First-principles data

formula	symmetry	case	functional	remark	on-site force constant of Er along the softest direction [eV/Å²]	on-site IFC of Er (intermediate axis) [eV/Å²]	largest eigenvalue of the on-site force-constant matrix of Er [eV/Å²]
GaN	-	gallium-site erbium, neutral	DFT (PBEsol)	from a small supercell, whose images affect the defect strongly	19.3	22.7	22.7
α-Al₂O₃	R3̄c, No. 167	aluminum-site erbium, neutral	DFT (PBEsol)	-	17.7	31.7	31.7